GaGeSe [P3m1]; HSE06 with spin-orbit coupling where it matters; mean electron effective mass: 0.13 electron masses
BaAcScZrO6 [C2/m]; LDA; density: 7.23 g/cm³; energy above competing phases: 13 meV/atom
SiB6 [R-3m]; r2SCAN; computed band gap: 0.00 eV [observed: SiB6 (Pnnm): band gap 0.5 eV (approximate)]
Bi4Sc2In6Ga4O21 [Cm], (001) surface; r2SCAN; surface energy: 0.56 J/m²